TiAg₂ in Cmcm
functional: PBEsol
remark: not the ground state
ΔEf: -0.01 eV per atom

TaAl in I4₁/amd
functional: PBEsol
electronic DOS in a window of about ±0.2 eV centered on the Fermi energy: 0.584 states/eV per atom
mean carrier speed at the Fermi energy: 4.861 10⁵ m/s
free-carrier plasma energy averaged over all directions: 4.972 eV
intraband plasma energy for polarisation parallel to the basal plane: 4.255 eV
Drude plasma frequency for light polarized along c: 6.162 eV
ρ × λ (directional average): 10.79 10⁻¹⁶ Ω m²